First-principles data

formula	case	theory	remark	shift of the top interface's electron barrier from the stoichiometric interface's [eV]
a shorted capacitor of polar (Pca21) Hf0.5Zr0.5O2 (001) between W(110) electrodes	8 cation planes thick, ordered alloy, bcc W strained to fit the film, abrupt single-domain model, polarization counted from cubic fluorite, with 1/2 O added for each outermost cation at its top interface, polarized toward the top interface	LDA on r2SCAN+rVV10 geometries	not checked against measurements	-0.43
parallel-plate capacitor of wurtzite-type Al0.67Sc0.33N(0001) with both Al(111) plates grounded	8 cation planes thick, ordered alloy with zigzag chains of the rarer cation, fcc Al strained to fit the film, abrupt single-domain model, with 1/3 N removed and 1/3 O added for each outermost cation at its top interface, polarized toward the top interface	PBEsol on r2SCAN+rVV10 geometries	not checked against measurements; an electrode reconstructed; a band edge may be pinned at the Fermi level; an electrode reconstructed in the reference capacitor	-0.63
a shorted capacitor of polar (Pca21) Hf0.5Zr0.5O2 (001) between Mo(110) electrodes	8 cation planes thick, ordered alloy, bcc Mo strained to fit the film, abrupt single-domain model, polarization counted from cubic fluorite, with W in place of all the outermost cations and 1 O added for each outermost cation at its top interface, polarized toward the top interface	PBEsol on r2SCAN+rVV10 geometries	not checked against measurements	-0.02
wurtzite Al0.67Sc0.33N(0001) film sandwiched between Ti-terminated TiN(111) electrodes under short-circuit conditions	8 cation planes thick, ordered alloy with zigzag chains of the rarer cation, rock-salt TiN strained to fit the film, single domain, with 1/3 N added for each outermost cation at its top interface, polarized away from the top interface	PBEsol on r2SCAN+rVV10 geometries	not checked against measurements; the electrode is strained by up to 5.6%; an interface reacted; carriers spilled into the film in r2SCAN+rVV10, so barriers and fields reflect a pinned band edge, not the interface	-0.98
short-circuited TiN(111)/Hf0.5Zr0.5O2(001)/TiN(111) capacitor with a polar Pca2_1 film and Ti-terminated electrodes	ordered-alloy film of 8 cation layers, rocksalt TiN strained to the film lattice, monodomain with sharp interfaces, P relative to cubic fluorite, 1/6 O added per outermost cation at the top interface, P directed away from the top electrode	RPBE on r2SCAN+rVV10 geometries	not checked against measurements; the film became distorted at an interface; the reference film became distorted at an interface	-0.05
parallel-plate capacitor of wurtzite-type Al0.67Sc0.33N(0001) with both Pt(111) plates grounded	8 cation planes thick, ordered alloy with zigzag chains of the rarer cation, fcc Pt strained to fit the film, abrupt single-domain model, with Si in place of all the outermost cations at its top interface, polarized away from the top interface	TASK on r2SCAN+rVV10 geometries	not checked against measurements	-0.12
Pt(001)/P4mm-PbTiO3(001)/Pt(001) junction in short circuit	17 cation planes thick, ending in PbO, fcc Pt strained to fit the film, abrupt single-domain model, with Sr in place of all the outermost cations at its top interface, polarized toward the top interface	r2SCAN+rVV10	not checked against measurements; carriers spilled into the film in r2SCAN+rVV10, so barriers and fields reflect a pinned band edge, not the interface	-1.21
a shorted capacitor of tetragonal (P4mm) PbTiO3 (001) between RuO2-ended SrRuO3(001) electrodes	17 cation planes thick, ending in PbO, cubic perovskite SrRuO3 strained to fit the film, abrupt single-domain model, with Sr in place of all the outermost cations at its top interface, polarized toward the top interface	PBEsol on r2SCAN+rVV10 geometries	not checked against measurements; carriers spilled into the film in r2SCAN+rVV10, so barriers and fields reflect a pinned band edge, not the interface; a band edge is near the Fermi level in r2SCAN+rVV10, so carriers may spill into the film in the reference capacitor	-0.18
a shorted capacitor of polar (Pca21) Hf0.5Zr0.5O2 (111) between Ru(0001) electrodes	6 cation planes thick, ordered alloy, hcp Ru strained to fit the film, abrupt single-domain model, polarization counted from cubic fluorite, with 1/2 O added for each outermost cation at its top interface, polarized toward the top interface	PBEsol on r2SCAN+rVV10 geometries	not checked against measurements	0.37
(001)-oriented SrRuO3/P4mm-BaTiO3/SrRuO3 heterostructure with RuO2-terminated electrodes under short-circuit boundary conditions	17 cation planes thick, ending in BaO, cubic perovskite SrRuO3 strained to fit the film, abrupt single-domain model, with La in place of all the outermost cations at its top interface, polarized away from the top interface	PBEsol on r2SCAN+rVV10 geometries	not checked against measurements; sensitive to spin; a band edge is near the Fermi level in r2SCAN+rVV10, so carriers may spill into the film; sensitive to spin in the reference capacitor	-0.58
parallel-plate capacitor of wurtzite-type Al0.67Sc0.33N(0001) with both Mo(110) plates grounded	8 cation planes thick, ordered alloy with zigzag chains of the rarer cation, bcc Mo strained to fit the film, abrupt single-domain model, with 2/3 N added for each outermost cation at its top interface, polarized toward the top interface	LDA on r2SCAN+rVV10 geometries	not checked against measurements	0.20